Calculated properties

r2SCAN predicts that In2AlBN4 (I-4) (+1% uniaxial strain along [110]) has an E(ε) − E(0) of 0.870 meV per atom and a σ_uniaxial (tensile > 0) of 2.611 GPa.